First-principles data

Task: estimate the a mean-field microkinetic model on rev-vdW-DF2 (worse than guessing on published processes) result for TiAl grown by thermal ALD on Al-terminated γ-TiAl(110) with sequential pulses of Ti(CH3CH(CH3)O)4, Al(CH3)3 and finally H2 (doses: 10 Pa for 2 s then 100 Pa for 10 s then 100 Pa for 10 s, with 5 s purges) (remark: this model missed its lab check; the model has no sink for the precursor's carbon, so any that stays limits growth; saturation is unsure, as dense layers rebuild the surface; no growth of TiAl, with solid C favoured; that may be false, as this functional puts deposition too far uphill; not yet steady).
Answer: net growth per cycle (GPC) of Al at 400 °C 0.52 atoms/nm² and net growth per cycle (GPC) of Ti at 400 °C 0.00 atoms/nm²

Q: What does a mean-field microkinetic model on RPBE//rev-vdW-DF2 (worse than guessing on published processes) give for thermal ALD of NiAl on Al/Ni-terminated NiAl(110) from Ni(acac)2, then AlI3, then H2 (doses: 10 Pa for 2 s then 100 Pa for 10 s then 100 Pa for 10 s, with 5 s purges, acac: acetylacetonate) (remark: this model missed its lab check; the model has no sink for the precursor's carbon, so any that stays limits growth; saturation is unsure, as dense layers rebuild the surface; no growth of NiAl; that may be false, as this functional puts deposition too far uphill)?
A: The net growth per cycle (GPC) of Al at 100 °C is 0.00 atoms/nm², the net growth per cycle (GPC) of Ni at 100 °C is 0.00 atoms/nm², the net growth per cycle (GPC) of Al at 200 °C is 0.00 atoms/nm², the net growth per cycle (GPC) of Ni at 200 °C is 0.00 atoms/nm², the net growth per cycle (GPC) of Al at 300 °C is 0.00 atoms/nm² and the net growth per cycle (GPC) of Ni at 300 °C is 0.00 atoms/nm².

Q: What does a mean-field microkinetic model on rev-vdW-DF2 (worse than guessing on published processes) give for thermal ALD of CoAl on Al/Co-terminated CoAl(110) from Co(acac)3, then Al(N(CH3)2)3, then H2 (doses: 10 Pa for 2 s then 100 Pa for 10 s then 100 Pa for 10 s, with 5 s purges, acac: acetylacetonate) (remark: this model missed its lab check; the model has no sink for the precursor's carbon, so any that stays limits growth; no growth of CoAl, with solid Al2O3 favoured; that may be false, as this functional puts deposition too far uphill; not yet steady)?
A: The net growth per cycle (GPC) of Al at 100 °C is 0.010 atoms/nm², the net growth per cycle (GPC) of Co at 100 °C is 0.00 atoms/nm², the net growth per cycle (GPC) of Al at 200 °C is 0.16 atoms/nm² and the net growth per cycle (GPC) of Co at 200 °C is 0.00 atoms/nm².

Task: estimate the a mean-field microkinetic model on RPBE//rev-vdW-DF2 (worse than guessing on published processes) result for thermal ALD of RhAl on Al/Rh-terminated RhAl(110) from [RhCl(PF3)2]2, then AlCl3, then H2 (doses: 10 Pa for 2 s then 100 Pa for 10 s then 100 Pa for 10 s, with 5 s purges) (remark: this model missed its lab check; growth from the precursor alone may be false; self-limited growth, off the film's composition).
Answer: net growth per cycle (GPC) of Al at 200 °C 0.00 atoms/nm², net growth per cycle (GPC) of Rh at 200 °C 2.3 atoms/nm², net growth per cycle (GPC) of Al at 300 °C 0.00 atoms/nm², net growth per cycle (GPC) of Rh at 300 °C 5.9 atoms/nm², net growth per cycle (GPC) of Al at 400 °C 0.00 atoms/nm² and net growth per cycle (GPC) of Rh at 400 °C 6.0 atoms/nm²